| compound | method | remark | result |
|---|---|---|---|
| Cu(111) contact on HgF₂(111) | r2SCAN+rVV10 with HSE06 band edges | this method failed a lab check: a barrier's change between two metals on one substrate | n-type Schottky barrier 0.0660 eV; p-type Schottky barrier 2.42 eV |
| AcH₂(110)/InP(110) | r2SCAN+rVV10 | - | smallest cross-interface atomic separation 2.99 Å; interface dipole Δ -2.49 eV |
| interface of AlAs₁₋ₓSbₓ (x = 0.375) with AlAs₁₋ₓSbₓ (x = 0.5) on GaAs₀.₅Sb₀.₅(001) | HSE06 + spin-orbit coupling | - | CBO (AlAs₀.₅Sb₀.₅ relative to AlAs₀.₆₂₅Sb₀.₃₇₅) 0.0987 eV; VBO (AlAs₀.₆₂₅Sb₀.₃₇₅ relative to AlAs₀.₅Sb₀.₅) -0.0739 eV; calculated E_g(AlAs₀.₆₂₅Sb₀.₃₇₅) 1.48 eV; calculated E_g(AlAs₀.₅Sb₀.₅) 1.50 eV |
| HfO₂(210) (polar orthorhombic hafnia structure)/Na(110) interface | r2SCAN+rVV10 | this method failed a lab check: a work of adhesion's change between two substrates | W_sep 0.900 J/m²; interfacial work of adhesion (bounded above by 2γ of the metal) 0.526 J/m²; wetting angle θ 0 degrees |
| monolayer GeSe/W(110) | r2SCAN+rVV10 | the sheet didn't stay whole | unrelaxed work of separation W_sep 3.87 J/m²; interface distance d 2.17 Å; work function Φ of the contact 5.00 eV; sheet-induced vacuum level shift -0.405 eV |
| La₂O₂S(0001)/Si(111), coincidence cell 3 | r2SCAN+rVV10 | - | smallest cross-interface atomic separation 1.69 Å |
| MoRu/a-ZrO₂ interface | r2SCAN with HSE06 band edges | a learned potential made the glass; doubtful | p-type Schottky barrier 3.75 eV |
| Ru₄Si₃(001)/WC(10-11), coincidence cell 4 | r2SCAN+rVV10 | - | W_sep 4.49 J/m²; smallest cross-interface atomic separation 1.96 Å; contact potential V_c 0.359 eV |